Calculations on a shorted KNbO3-based FeCAP (P4mm phase, (001) orientation) with Ag(001) electrodes (16 cation planes thick, ending in NbO2 below and KO above, fcc Ag strained to fit the film, abrupt single-domain model, polarized toward the top interface) with TASK on r2SCAN+rVV10 geometries (remark: the same calculation in HSE06 missed its lab check; sensitive to the k-mesh; carriers spilled into the film in r2SCAN+rVV10, so barriers and fields reflect a pinned band edge, not the interface) yield an electron barrier (interface that the polarization points away from) of -0.61 eV, an electron barrier (interface that the polarization points toward) of 0.78 eV, a hole barrier (interface that the polarization points away from) of 3.06 eV and a hole barrier (interface that the polarization points toward) of 1.67 eV.

With r2SCAN+rVV10, we obtain for an MFM capacitor at V = 0 (film: Pca21 Hf0.5Zr0.5O2 (001), both electrodes: TiN (111) with Ti termination) (t = 8 cation layers, ordered alloy, B1 TiN strain-matched to the film, abrupt monodomain model, P = 0 for cubic fluorite, 1/2 excess F per outermost cation at the top interface, P pointing from bottom to top) (remark: the same calculation in HSE06 missed its lab check; sensitive to spin) an electron barrier (interface that the polarization points away from) of 0.95 eV, an electron barrier (interface that the polarization points toward) of 0.75 eV, a hole barrier (interface that the polarization points away from) of 3.67 eV and a hole barrier (interface that the polarization points toward) of 3.87 eV.

With r2SCAN+rVV10, we obtain for a shorted BaTiO3-based FeCAP (P4mm phase, (001) orientation) with Pt(001) electrodes (21 cation planes thick, ending in BaO, fcc Pt strained to fit the film, abrupt single-domain model) (remark: the same calculation in HSE06 missed its lab check) an electron barrier (interface that the polarization points away from) of 0.61 eV, an electron barrier (interface that the polarization points toward) of 1.07 eV, a hole barrier (interface that the polarization points away from) of 1.62 eV and a hole barrier (interface that the polarization points toward) of 1.17 eV.

Calculations on a polar orthorhombic HfO2(001) thin film (space group Pca2_1) with cobalt-terminated CoSi2(001) top and bottom electrodes shorted together (8-cation-plane slab, CoSi2 in the fluorite structure epitaxially strained to the slab, atomically abrupt contacts, no domain walls, zero of polarization at cubic fluorite) with PBEsol on r2SCAN+rVV10 geometries (remark: the same calculation in HSE06 missed its lab check; the electrode is strained by up to 5.6%) yield an electron barrier (interface that the polarization points away from) of 1.70 eV, an electron barrier (interface that the polarization points toward) of 2.82 eV, a hole barrier (interface that the polarization points away from) of 2.75 eV and a hole barrier (interface that the polarization points toward) of 1.64 eV.

With PBEsol on r2SCAN+rVV10 geometries, we obtain for (0001)-oriented wurtzite Ga0.67Sc0.33N between short-circuited nitrogen-terminated TiN(111) electrodes (single-domain film of 8 cation layers, zigzag-chain ordering of the minority cation, abrupt interfaces, rocksalt TiN coherently strained to the film) (remark: the same calculation in HSE06 missed its lab check) an electron barrier (interface that the polarization points away from) of 2.48 eV, an electron barrier (interface that the polarization points toward) of 1.93 eV, a hole barrier (interface that the polarization points away from) of 0.53 eV and a hole barrier (interface that the polarization points toward) of 1.07 eV.

Calculations on a short-circuited W(110)/Hf0.5Zr0.5O2(001)/W(110) capacitor with a polar Pca2_1 film (t = 8 cation layers, ordered alloy, bcc W strained to film, monodomain, abrupt interfaces, P = 0 for cubic fluorite, +1/2 F per outermost cation at top interface, P down (away from top)) with PBEsol with a finer k-mesh on r2SCAN+rVV10 geometries (remark: the same calculation in HSE06 missed its lab check) yield an electron barrier (interface that the polarization points away from) of 1.22 eV, an electron barrier (interface that the polarization points toward) of 1.63 eV, a hole barrier (interface that the polarization points away from) of 2.83 eV and a hole barrier (interface that the polarization points toward) of 2.42 eV.

With TASK on r2SCAN+rVV10 geometries, we obtain for a short-circuited SrRuO3/BaTiO3/SrRuO3 (001) capacitor with a tetragonal P4mm film and SrO-terminated electrodes (ferroelectric thickness 17 cation layers, TiO2 terminal planes, cubic perovskite SrRuO3 contacts strained to match the film, ideally abrupt interfaces, one domain) (remark: the same calculation in HSE06 missed its lab check) an electron barrier (interface that the polarization points away from) of 1.31 eV, an electron barrier (interface that the polarization points toward) of 0.52 eV, a hole barrier (interface that the polarization points away from) of 1.29 eV and a hole barrier (interface that the polarization points toward) of 2.09 eV.

Calculations on a short-circuited Pt(111)/wurtzite Al0.67Sc0.33N(0001)/Pt(111) capacitor (8 cation planes thick, ordered alloy with zigzag chains of the rarer cation, at +1% biaxial strain, fcc Pt strained to fit the film, abrupt single-domain model) with TASK on r2SCAN+rVV10 geometries (remark: the same calculation in HSE06 missed its lab check) yield an electron barrier (interface that the polarization points away from) of 2.21 eV, an electron barrier (interface that the polarization points toward) of 2.43 eV, a hole barrier (interface that the polarization points away from) of 1.50 eV and a hole barrier (interface that the polarization points toward) of 1.28 eV.

Calculations on a shorted capacitor of polar (Pca21) Hf0.5Zr0.5O2 (001) between Mo(001) electrodes (8 cation planes thick, ordered alloy, bcc Mo strained to fit the film, abrupt single-domain model, polarization counted from cubic fluorite) with r2SCAN+rVV10 (remark: the same calculation in HSE06 missed its lab check; the electrode is strained by up to 5.6%) yield an electron barrier (interface that the polarization points away from) of 1.49 eV, an electron barrier (interface that the polarization points toward) of 1.76 eV, a hole barrier (interface that the polarization points away from) of 3.12 eV and a hole barrier (interface that the polarization points toward) of 2.84 eV.

With r2SCAN+rVV10, we obtain for a shorted AlN thin-film capacitor (wurtzite structure, (0001) orientation) with MoN(0001) electrodes terminated by nitrogen (tFE = 8 cation layers, MoN (NiAs type) strained to match the FE, single domain, abrupt metal/FE interfaces) (remark: the same calculation in HSE06 missed its lab check; an electrode reconstructed) an electron barrier (interface that the polarization points away from) of 3.17 eV, an electron barrier (interface that the polarization points toward) of 3.94 eV, a hole barrier (interface that the polarization points away from) of 1.77 eV and a hole barrier (interface that the polarization points toward) of 1.01 eV.

With PBEsol with a finer k-mesh on r2SCAN+rVV10 geometries, we obtain for (0001)-oriented wurtzite Al0.67Sc0.33N between short-circuited titanium-terminated TiN(111) electrodes (8 cation planes thick, ordered alloy with zigzag chains of the rarer cation, at -1% biaxial strain, rock-salt TiN strained to fit the film, abrupt single-domain model) (remark: the same calculation in HSE06 missed its lab check; the electrode is strained by up to 6.5%) an electron barrier (interface that the polarization points away from) of 0.64 eV, an electron barrier (interface that the polarization points toward) of 1.66 eV, a hole barrier (interface that the polarization points away from) of 2.39 eV and a hole barrier (interface that the polarization points toward) of 1.37 eV.

With r2SCAN+rVV10, we obtain for a short-circuited metal-ferroelectric-metal stack of orthorhombic Pca2_1 ZrO2(001) with SrO-terminated SrVO3(001) on both sides (8 cation planes thick, cubic perovskite SrVO3 strained to fit the film, abrupt single-domain model, polarization counted from cubic fluorite) (remark: the same calculation in HSE06 missed its lab check; the electrode is strained by up to 6.3%; sensitive to spin) an electron barrier (interface that the polarization points away from) of 1.57 eV, an electron barrier (interface that the polarization points toward) of 1.78 eV, a hole barrier (interface that the polarization points away from) of 2.83 eV and a hole barrier (interface that the polarization points toward) of 2.62 eV.

With TASK on r2SCAN+rVV10 geometries, we obtain for a shorted PbTiO3-based FeCAP (P4mm phase, (001) orientation) with Pt(001) electrodes (9 cation planes thick, ending in TiO2, fcc Pt strained to fit the film, abrupt single-domain model) (remark: the same calculation in HSE06 missed its lab check; the film is so thin that its interfaces distort its middle; a band edge is near the Fermi level in r2SCAN+rVV10, so carriers may spill into the film) an electron barrier (interface that the polarization points away from) of 0.94 eV, an electron barrier (interface that the polarization points toward) of 0.24 eV, a hole barrier (interface that the polarization points away from) of 1.56 eV and a hole barrier (interface that the polarization points toward) of 2.27 eV.

Calculations on a shorted capacitor of polar (Pca21) Hf0.5Zr0.5O2 (111) between Ru(0001) electrodes (6 cation planes thick, ordered alloy, hcp Ru strained to fit the film, abrupt single-domain model, polarization counted from cubic fluorite, with 1/2 O removed and 1/2 F added for each outermost cation at its top interface, polarized away from the top interface) with r2SCAN+rVV10 (remark: the same calculation in HSE06 missed its lab check) yield an electron barrier (interface that the polarization points away from) of 1.60 eV, an electron barrier (interface that the polarization points toward) of 2.05 eV, a hole barrier (interface that the polarization points away from) of 2.97 eV and a hole barrier (interface that the polarization points toward) of 2.53 eV.

With HSE06 band edges on the r2SCAN+rVV10 line-up, we obtain for a shorted capacitor of polar (Pca21) HfO2 (001) between LaO-ended LaNiO3(001) electrodes (8 cation planes thick, cubic perovskite LaNiO3 strained to fit the film, abrupt single-domain model, polarization counted from cubic fluorite) (remark: this method missed its lab check; the electrode is strained by up to 6.6%; an electrode reconstructed) an electron barrier (interface that the polarization points away from) of 3.70 eV, an electron barrier (interface that the polarization points toward) of 3.40 eV, a hole barrier (interface that the polarization points away from) of 2.39 eV and a hole barrier (interface that the polarization points toward) of 2.70 eV.

With PBEsol with a finer k-mesh on r2SCAN+rVV10 geometries, we obtain for a shorted capacitor of polar (Pca21) ZrO2 (001) between C-ended TaC(111) electrodes (8 cation planes thick, rock-salt TaC strained to fit the film, abrupt single-domain model, polarization counted from cubic fluorite) (remark: the same calculation in HSE06 missed its lab check; an electrode reconstructed) an electron barrier (interface that the polarization points away from) of 1.72 eV, an electron barrier (interface that the polarization points toward) of 1.75 eV, a hole barrier (interface that the polarization points away from) of 2.17 eV and a hole barrier (interface that the polarization points toward) of 2.14 eV.